First-principles data

amorphous In2O3, O atom (bonded to 4 In at 2.10 to 2.31 Å), defect-free, quenched sample 6 / LAK on r2SCAN geometries (remark: such values missed their lab check; a learned potential made the glass) / quadrupole coupling C_Q of ¹⁷O 1.92 MHz
In-Ga-Zn oxide (amorphous, 2:3:1 metal atomic ratio), O atom (bonded to 1 In and 2 Ga; 3.07 Å from the defect) at an O vacancy with one H 3.9 Å away (charge -1; as H on metal; the missing O was bonded to 1 In, 2 Ga and 1 Zn; the metals nearest to the vacant site are Zn at 1.5 Å, Ga at 1.8 Å, Ga at 2.1 Å, Zn at 2.6 Å and In at 3.6 Å) / LAK on r2SCAN geometries (remark: such values missed their lab check; a learned potential made the glass; metals trap two of the electrons, and in HSE06 such forms are almost never as stable as charge +1) / quadrupole coupling C_Q of ¹⁷O 4.94 MHz
amorphous In-Zn oxide (In:Zn = 2:1), O atom (bonded to 4 In at 2.12 to 2.38 Å), defect-free, quenched sample 5 / LAK on r2SCAN geometries (remark: such values missed their lab check; a learned potential made the glass) / quadrupole coupling C_Q of ¹⁷O 2.39 MHz
In-Ga-Zn oxide (amorphous, 2:1:1 metal atomic ratio), O atom (bonded to 1 In and 2 Ga; 3.27 Å from the defect) at interstitial H (charge -1; as a hydroxyl; nearest metals Ga at 2.4 Å, In at 2.5 Å, Ga at 2.7 Å, Zn at 2.7 Å and In at 2.7 Å) / DFT-r2SCAN (remark: such values missed their lab check; a learned potential made the glass; metals trap two of the electrons, and in HSE06 such forms are almost never as stable as charge +1; includes a lasting rearrangement of the glass) / quadrupole coupling C_Q of ¹⁷O 4.14 MHz / field-gradient asymmetry η 0.59